At the DFT (r2SCAN) level, LaAu<sub>2</sub> (#191) shows a product of resistivity and electron mean free path along the least favourable axis of 16.5 ×10⁻¹⁶ Ω m².
According to DFT (r2SCAN), Mg8Pt2Ag (Imm2) has a product of resistivity and electron mean free path along the least favourable axis of 15.5 ×10⁻¹⁶ Ω m².
According to DFT (r2SCAN), Ti<sub>2</sub>Pd<sub>8</sub>Ge (#71) has a product of resistivity and electron mean free path along the least favourable axis of 60.6 ×10⁻¹⁶ Ω m².
According to DFT (r2SCAN), Mg<sub>4</sub>Ir<sub>2</sub>SnSi (#187) has a product of resistivity and electron mean free path along the least favourable axis of 73.8 ×10⁻¹⁶ Ω m².
According to DFT (r2SCAN), MgZn2Ga3 (Cmmm) has a product of resistivity and electron mean free path along the least favourable axis of 8.09 ×10⁻¹⁶ Ω m².
At the DFT (r2SCAN) level, NbRuRhAu (Pmmm) shows a product of resistivity and electron mean free path along the least favourable axis of 15.6 ×10⁻¹⁶ Ω m² and a transport spin polarisation of -15 %.
At the DFT (r2SCAN) level, Sc<sub>2</sub>Pt<sub>2</sub>Si<sub>3</sub> (#63) shows a product of resistivity and electron mean free path along the least favourable axis of 46.6 ×10⁻¹⁶ Ω m².
At the r²SCAN+rVV10 level, NiBi<sub>3</sub>Te (#11) shows a product of resistivity and electron mean free path along the least favourable axis of 68.0 ×10⁻¹⁶ Ω m².
At the DFT (r2SCAN) level, BaCu<sub>2</sub>Zn (#59) shows a product of resistivity and electron mean free path along the least favourable axis of 51.7 ×10⁻¹⁶ Ω m².
According to r²SCAN+rVV10, La<sub>6</sub>P<sub>2</sub>TeS<sub>3</sub> (#12) has a product of resistivity and electron mean free path along the least favourable axis of 30.2 ×10⁻¹⁶ Ω m².
According to r²SCAN+rVV10, Sr2Rh3AuBi4 (P-4m2) has a product of resistivity and electron mean free path along the least favourable axis of 50.4 ×10⁻¹⁶ Ω m².
According to DFT (r2SCAN), YScIr<sub>2</sub>Ge<sub>4</sub> (#71) has a product of resistivity and electron mean free path along the least favourable axis of 43.9 ×10⁻¹⁶ Ω m².
At the DFT (r2SCAN) level, Mg<sub>3</sub>In (#166) shows a product of resistivity and electron mean free path along the least favourable axis of 13.2 ×10⁻¹⁶ Ω m².
At the DFT (r2SCAN) level, Sc5Ru4In (P4/mmm) shows a product of resistivity and electron mean free path along the least favourable axis of 14.8 ×10⁻¹⁶ Ω m².
According to r²SCAN+rVV10, Th<sub>4</sub>GeAsS<sub>2</sub> (#10) has a product of resistivity and electron mean free path along the least favourable axis of 17.5 ×10⁻¹⁶ Ω m².
According to DFT (r2SCAN), Y<sub>5</sub>Sc<sub>3</sub> (#99) has a product of resistivity and electron mean free path along the least favourable axis of 199 ×10⁻¹⁶ Ω m².
At the DFT (r2SCAN) level, Fe<sub>2</sub>P<sub>3</sub>S (#6) shows a product of resistivity and electron mean free path along the least favourable axis of 89.1 ×10⁻¹⁶ Ω m² and a transport spin polarisation of 9 %.
According to DFT (r2SCAN), Y<sub>2</sub>Mg<sub>2</sub>Co (#15) has a product of resistivity and electron mean free path along the least favourable axis of 33.9 ×10⁻¹⁶ Ω m².
At the DFT (r2SCAN) level, Rh<sub>2</sub>FeSi (#63) shows a product of resistivity and electron mean free path along the least favourable axis of 26.7 ×10⁻¹⁶ Ω m² and a transport spin polarisation of 57 %.
At the DFT (r2SCAN) level, Sc<sub>2</sub>Nb<sub>3</sub>Si<sub>3</sub> (#38) shows a product of resistivity and electron mean free path along the least favourable axis of 56.1 ×10⁻¹⁶ Ω m².
At the DFT (r2SCAN) level, BiNbSe2 (R-3m) shows a product of resistivity and electron mean free path along the least favourable axis of 34.7 ×10⁻¹⁶ Ω m².
According to DFT (r2SCAN), Ca<sub>3</sub>RhAl<sub>3</sub>Si<sub>2</sub> (#189) has a product of resistivity and electron mean free path along the least favourable axis of 22.5 ×10⁻¹⁶ Ω m².
According to DFT (r2SCAN), Sr2RuGa3 (P63/mmc) has a product of resistivity and electron mean free path along the least favourable axis of 21.5 ×10⁻¹⁶ Ω m².
At the DFT (r2SCAN) level, CrFe<sub>2</sub>Ni<sub>6</sub> (#69) shows a product of resistivity and electron mean free path along the least favourable axis of 14.3 ×10⁻¹⁶ Ω m² and a transport spin polarisation of 43 %.
At the DFT (r2SCAN) level, MoAl<sub>4</sub> (#8) shows a product of resistivity and electron mean free path along the least favourable axis of 71.3 ×10⁻¹⁶ Ω m².
At the DFT (r2SCAN) level, Sc<sub>4</sub>Co<sub>3</sub>Sb<sub>4</sub> (#6) shows a product of resistivity and electron mean free path along the least favourable axis of 101 ×10⁻¹⁶ Ω m² and a transport spin polarisation of 29 %.
At the DFT (r2SCAN) level, Zr<sub>4</sub>NiBi<sub>2</sub> (#140) shows a product of resistivity and electron mean free path along the least favourable axis of 35.7 ×10⁻¹⁶ Ω m².
According to DFT (r2SCAN), VAu<sub>6</sub>Zn (#123) has a product of resistivity and electron mean free path along the least favourable axis of 28.7 ×10⁻¹⁶ Ω m².
At the r²SCAN+rVV10 level, Nb2CTeSe (P3m1) shows a product of resistivity and electron mean free path along the least favourable axis of 271 ×10⁻¹⁶ Ω m².
At the DFT (r2SCAN) level, La<sub>7</sub>Pt<sub>2</sub>Te<sub>2</sub> (#44) shows a product of resistivity and electron mean free path along the least favourable axis of 55.2 ×10⁻¹⁶ Ω m² and a transport spin polarisation of -3 %.
According to DFT (r2SCAN), La5Ga2Sb (I4/mcm) has a product of resistivity and electron mean free path along the least favourable axis of 44.8 ×10⁻¹⁶ Ω m² and a transport spin polarisation of 11 %.
At the DFT (r2SCAN) level, Y2Pd9Sb3 (C2/c) shows a product of resistivity and electron mean free path along the least favourable axis of 38.1 ×10⁻¹⁶ Ω m².